First-principles data

## W2Se3S in P-6m2
r²SCAN+D4 results
electron effective mass: 0.83 m₀

## NaTaO3 in Fd-3m
r2SCAN meta-GGA results
net magnetization: 0.00 μB per atom

## Na5C2N7 in I4/mmm, no. 139
the Bethe-Salpeter equation (on r²SCAN's bands) results
Bethe-Salpeter binding energy E_b of the first singlet exciton: 1.661 eV
energy spacing from the lowest singlet (S_1) to the first bright excitonic state: 1015 meV
total oscillator strength per unit volume of the lowest-energy bright exciton: 1.68 per nm³
lowest bright exciton oscillator strength for optimally polarised light: 2.5 per nm³
ΔE_ST: 1111.7 meV

## cubic lead hafnate
HSE06 hybrid DFT results
net magnetization: 0.00 μB per atom

## LiCdGa in Cmcm
r2SCAN meta-GGA results
hyperbolic bandwidth: 0.00 eV
chroma: 6
color coordinate L*: 83
a*: 6
CIELAB b*: 2
minimum plasma energy over polarizations: 6.95 eV

## MgLi2B2 in P-6m2, no. 187
r2SCAN meta-GGA results
atomic volume: 13.6 Å³/atom

## HfRbS2 in P6_3/mmc, no. 194
r²SCAN+rVV10 results
atomic volume: 22.8 Å³/atom

## spinel ZnGa2O4 in Fd-3m
r²SCAN, averaged at 300 K results
mean hole effective mass m_h*: 2.07 m₀

## AlCoO3 in R3c, no. 161
r2SCAN meta-GGA results
remark: without LO-TO splitting
ω_max(Γ): 733 cm⁻¹

## Cs2TlAlF6 in Fm-3m
r2SCAN meta-GGA results
mass density: 5.49 g/cc
decomposition energy ΔE_d (compound minus competing phases): -18 meV/atom
E_coh per atom: 4.44 eV atom⁻¹

## BaRaNH in R-3m, no. 166
r²SCAN+rVV10 results
atomic volume: 24.1 Å³/atom

## 6R-TaS2 in R3m
optB86b-vdW results
net magnetization: 0.00 μB per atom

## Zr2LaKO6 in Cm, no. 8
r2SCAN meta-GGA results
E_f: -3.47 eV atom⁻¹

## NbCuOCl4 in C2, no. 5
HSE06 hybrid DFT results
calculated VBM–CBM gap: 1.78 eV

## LaPo in P-6m2
r²SCAN+rVV10 results
net magnetization: 0.45 μB per atom

## Heusler ScPd2In in Fm-3m
r2SCAN meta-GGA results
r2SCAN electron-phonon resistivity at 300 K in the lowest-resistivity direction: 16.92 μΩ cm
maximum-to-minimum directional resistivity ratio from the r²SCAN functional: 1
electrical resistivity due to phonon scattering at 77 K, calculated with Ziman's formula and the r2SCAN functional: 3.62 μΩ cm
phonon-limited (1/ρ)(dρ/dT) at T = 300 K from r2SCAN: 0.34 % per K
τ_Drude(300 K): 8.3 fs
plasma energy ħω_p (r2SCAN): 5.90 eV

## TlCsI3 in Cm, no. 8
r²SCAN+rVV10 results
net magnetization: 0.00 μB per atom

## NbTl3Se4 in I-43m, no. 217
HSE06 with spin-orbit coupling results
calculated VBM–CBM gap: 2.25 eV

## TlKO in P2_1/m, no. 11
r²SCAN+rVV10 results
E_f: -1.11 eV atom⁻¹

## Cu2Pt4IrRh2 in I4mm, no. 107
r²SCAN+rVV10 results
atomic volume: 13.8 Å³/atom

## TiLiRbO3 in Cmcm, no. 63
GGA-PBEsol results
electronic contribution to the dielectric constant: 3.72
lowest optical phonon frequency at Γ: 64 cm⁻¹
highest Γ-point phonon frequency including LO–TO splitting: 859 cm⁻¹
dielectric factor 1/ε∞ − 1/ε0 in the Fröhlich coupling: 0.197

## Ag3KSe2 in C2/m, no. 12
a calculation of effective masses (r²SCAN on HSE06's structure, without spin-orbit coupling) results
smallest principal effective mass of holes: 0.27 m₀
highest hole effective mass in any crystal direction: 8.21 m₀
energy separation to the next band at the valence band maximum: 0.32 eV
closest approach in energy of the next band to the lowest conduction band in the vicinity of the CBM: 1.32 eV
minimum splitting between the top two valence bands near the VBM: 0.05 eV
mean m* of the heavier charge carrier (r²SCAN): 0.71 m₀

## Cd6Ti6O20Te in P1, no. 1
r2SCAN meta-GGA results
E_f: -2.35 eV atom⁻¹

## tantalum tetratelluride (TaTe4) in P4/mcc, no. 124
r²SCAN, from the optical spectrum results
ħω_p (Drude): 2.42 eV